Calculated properties

Crystal; Space group; Case; Functional; Remark; Result
In-doped orthorhombic Pbcn HfO₂ with 18.8% of cation sites doped and charge-compensating O vacancies on 4.69% of O sites; -; cell and ions relaxed to zero stress, single Hf₂₆In₆O₆₁ SQS cell; r2SCAN+rVV10; -; "effective coordination number of indium 5.1; average bond length of In 2.115 Å; effective coordination number of hafnium 5.7; average bond length of Hf 2.076 Å; effective coordination number of oxygen 2.9; average bond length of O 2.083 Å"
monoclinic O₂Zr; -; Bᵢ diffusion, path: the lowest for long-range travel along one line, charge +3; HSE06; "a rival form or path lies close; not checked against measurements"; "lowest principal component of the activation elastic dipole tensor, transition state minus the orientation average of the ground state (positive if the crystal expands) -14.1 eV; intermediate principal component of the activation elastic dipole, saddle point minus orientation-averaged ground state (positive if it expands the crystal) -5.7 eV; ΔP_max, largest principal elastic dipole of the transition state after subtracting the orientation-averaged ground-state dipole (positive for dilatation of the crystal) 6.1 eV"
pristine W(110); -; "reaction Mo(CO)6 → Mo(CO)5* + CO* at a full inhibitor layer of bis(dimethylamino)dimethylsilane (bound by SiMe2(NMe2)2 → SiC4H12N* + C2H6N*; 1.3 per nm²), less one molecule per cell,, cell footprint 1.48 nm²"; rev-vdW-DF2//r2SCAN+rVV10; not checked against measurements; reaction energy before product desorption, relative to the separated reactants -5.02 eV
pyrite-type O₂Os; -; geometry optimized at the r²SCAN level; PBEsol + Boltzmann transport with a constant mean free path; the same calculation in r2SCAN missed its lab check; "nH(295 K) from the magnitude of the mean Hall coefficient 1.08 ×10²² cm⁻³; Hall mobility per nm of mean free path at 295 K 3.88 cm² V⁻¹ s⁻¹"
hexagonal InLuPd; P-62m; geometry optimized at the r²SCAN level; PBEsol + Boltzmann transport with a constant mean free path; "the same calculation in r2SCAN missed its lab check; the mean Hall coefficient's sign depends on the scattering that is assumed; so anisotropic that a polycrystal's value can lie far from the mean"; "low-field Hall coefficient R0 for H ∥ a at T = 295 K 1.59 ×10⁻¹⁰ m³/C; weak-field ordinary Hall constant at 295 K for a c-axis field (positive if hole-like) -4.19 ×10⁻¹⁰ m³/C; ordinary Hall coefficient R0 in the weak-field limit at 295 K, averaged over directions (negative for electron-like carriers) -0.336 ×10⁻¹⁰ m³/C"
bare TiN(100) surface; -; "bis(cyclopentadienyl)dihydridomolybdenum adsorbed on a full inhibitor layer of acetic acid (bound by AcOH → C2H3O2* + ½ H2; 5.6 per nm²), at a gas pressure of 10 Pa, in a 1.78 nm² simulation cell"; transition-state theory on r2SCAN+rVV10; "not checked against measurements; with estimated vibrations"; log10(θ) at adsorption-desorption equilibrium for the intact molecule, 250 °C, reactions ignored -8.6
oxygen vacancy near the a-HfO₂/a-InGaZnO₄ interface; -; interface 2, depth 3.3 Å into a-HfO₂, 4 hafnium neighbors; HSE06; one site in one model; "total spin moment in charge state +2 0.00 Bohr magnetons; shortest Hf-Hf distance across the vacancy in charge state +2 3.58 Å"
dipolar dissociation (DD) channel e⁻ + SbHCl → Cl⁻ + [SbH]⁺ + e⁻ (gas phase); -; -; r2SCAN-D4//ωB97X-D3(BJ); not checked against measurements; thermochemical threshold at 0 K 8.45 eV
amorphous TiO₂ with 4.1 OH/nm²; -; "tricarbonyl(trimethylenemethane)ruthenium adsorbed on a full inhibitor layer of pyridine (bound by pyridine + H* → C5H6N*; 1.4 per nm²), cell footprint 1.46 nm²"; transition-state theory on HSE06-D3(BJ)//r2SCAN+rVV10; "not checked against measurements; one patch of a glass that a learned potential made; the reference layer relaxed to a lower form; with estimated vibrations"; "Ea(molecular desorption, 250 °C) in the Arrhenius rate law 0.73 eV; log10 of the rate coefficient for molecular desorption in s⁻¹ at 150 °C 8.9; log10 of the rate coefficient for molecular desorption in s⁻¹ at 250 °C 10.5; log10 of the rate coefficient for molecular desorption in s⁻¹ at 350 °C 11.7"
gaseous SiEtF2; -; name: ethyldifluorosilicon; binary-encounter-Bethe (BEB) theory on Hartree-Fock orbitals with an ωB97M-V threshold; not checked against measurements; "maximum total electron ionization cross section σ_max 9.56 Å²; E(σ_max) for electron-impact ionization 86 eV"
amorphous InGaZnO4 (cooled at 270 K/ps); -; mean spectrum of 32 random O atoms, defect-free, 1 eV broadening, energy scale calibrated to ZnO's measured peak; LAK with a full core hole on r2SCAN geometries; "such values missed their lab check; a learned potential made the glass"; "onset energy of the oxygen K-edge NEXAFS spectrum at the 0.25 Mb level 531.77 eV; spectral centroid Ec of the oxygen K-edge absorption in the range 528 to 548 eV 538.42 eV; O K-edge absorption peak energy (single peak) 534.2 eV"
a-HfSiO₄; -; one Ar atom, diffusion-path bottleneck for a single cell, surrounding ring of 2 Hf, 6 Si and 8 O, nearest atom of the undisturbed glass 1.48 Å from the centre, closest gas–glass pair Ar–O at 2.48 Å, evaluated at the transition state; r2SCAN+rVV10; "a learned potential made the glass; bonds of the glass change"; "Bader topological charge of Ar 0.00 e; displacement of the most displaced atom of the amorphous host 1.32 Å; glass-network distortion energy ΔE_dist 0.77 eV; host distortion energy retained after the gas is removed 0.26 eV"
YCu; Pm-3m; r2SCAN structure; r2SCAN; -; Fermi velocity averaged over the Fermi surface 6.60 ×10⁵ m/s
(0001)-oriented 4H-SiC whose topmost Si atoms each carry one OH; -; HfCl4 adsorbed, cell footprint 0.98 nm²; r2SCAN+rVV10; on the hexagonally stacked one of this polytype's two terraces; "dipole moment change per cell upon adsorption (positive end outward = positive) -1.01 e Å; vibrational zero-point term in the adsorption energy -0.02 eV; harmonic entropy change of adsorption, ΔS_ads(250 °C, 1 bar) -195 J/(mol K)"
gaseous SbH2(tBu); -; name: (tert-butyl)dihydridoantimony; ωB97M-V without VV10//ωB97X-D3(BJ); -; molecular dipole moment 0.95 D
Ru/Ir(100) (fcc) with one Ru adatom per cell; -; periodic surface cell of 118 Å²; LAK + Boltzmann transport; the same calculation in r2SCAN missed its lab check; "non-specularity 1 − p of electron scattering (0 if specular) 0.525; surface-scattering contribution to the resistivity–thickness product per surface, thick-film limit 3.94 μΩ cm nm; per-defect diffuse scattering cross section 30.6 Å²; Δ(ρt)/nd with nd in nm⁻² (clean surface as reference) 2.30 μΩ cm nm"
amorphous In₂O₃; -; "In atom (bonded to 5 O; 3.95 Å from the defect) at an O vacancy holding one H (charge +1; as H on metal; the missing O was bonded to 4 In; nearest metals In at 2.0 Å, In at 2.5 Å, In at 2.6 Å, In at 3.0 Å and In at 3.7 Å)"; HSE06 on r2SCAN geometries; "such values missed their lab check, which had only other elements; a learned potential made the glass"; ¹¹⁵In C_Q -304 MHz
an antiparallel bilayer of HfS2 sliding from AbC AcB to AbC BaC stacking; -; at -2% biaxial strain, sites lettered from the bottom, anions in capitals; r2SCAN+rVV10; this method missed its lab check; shear domain wall thickness in the FK model 5.06 nm
amorphous multicomponent oxide with In, Ga and Zn cations in a mole ratio of 2:1:1; -; "H atom (neighbours In at 1.81 Å (which has 5 O), In at 2.11 Å (4 O); nearest O at 2.63 and 2.69 Å) at an O vacancy holding one H (charge 0; as H on metal; the missing O was bonded to 3 In and 1 Ga; nearest metals In at 1.8 Å, In at 2.4 Å, Ga at 2.5 Å, In at 3.5 Å and In at 3.6 Å)"; HSE06 on r2SCAN geometries; "not checked against measurements; a learned potential made the glass; this form is never the stable one in HSE06"; "¹H isotropic hyperfine coupling constant 12.7 MHz; smallest-magnitude eigenvalue of the ¹H hyperfine matrix 11.5 MHz; principal value of A(¹H) with the second-largest magnitude 12.0 MHz; largest-magnitude principal value of the ¹H hyperfine tensor 14.6 MHz"
Al6/Cu(100); -; most stable three-dimensional or standing geometry; r2SCAN+rVV10; -; "closest Al···Al contact within the cluster 2.61 Å; nearest-neighbor distance to a surface Cu atom 2.38 Å; sum of the Bader charges of the cluster atoms 4.15 e; Σm_Hirshfeld over the cluster atoms (spin only) 0.0 Bohr magnetons; E_adh (vs. isolated cluster at its as-adsorbed geometry, positive if bound) 12.51 eV"
a-InGaO (In:Ga = 1:5); -; "Ga atom (bonded to 5 O; 2.85 Å from the defect) at an O vacancy holding two H (charge 0; as two H on metals; the missing O was bonded to 3 Ga; nearest metals Ga at 2.0 Å, Ga at 2.0 Å, Ga at 2.5 Å, Ga at 3.2 Å and Ga at 3.6 Å)"; LAK on r2SCAN geometries; "such values missed their lab check; a learned potential made the glass; the sign means little, as η is near 1"; nuclear quadrupole coupling constant C_Q of ⁷¹Ga 17.7 MHz
gaseous GaHMe2; -; name: hydridodimethylgallium; CCSD(T)//ωB97X-D3(BJ); "not checked against measurements; the ion is at best metastable"; "EA_adiab -0.03 eV; anion vertical electron detachment energy (VEDE) 0.66 eV"
reaction Rh(hfac)(CO)2(g) + 9/2 HCHO(g) → Rh(s) + 3/2 C2H2(g) + 17/2 CO(g) + 1/2 H2(g) + 6 HF(g); -; hfac: hexafluoroacetylacetonate; ωB97M-V with measured sublimation enthalpies; this method missed its lab check; enthalpy of reaction at 298 K 1.63 eV
methylated amorphous SiO₂ with 2.8 Si-CH₃/nm² and 1.4 OH/nm² (model of SiOCH); -; "reaction Hhfac → hfac* + H* (by O-H scission, opening one of the surface's Si-O bonds; Hhfac = hexafluoroacetylacetone (enol)), cell footprint 1.45 nm²"; optB88-vdW//r2SCAN+rVV10; "r2SCAN+rVV10 missed its lab check on barriers; one patch of a glass that a learned potential made; the slab may have a lower form"; "reaction barrier from the adsorbed state 1.68 eV; transition-state level, with the zero of energy at the separated reactants 0.65 eV"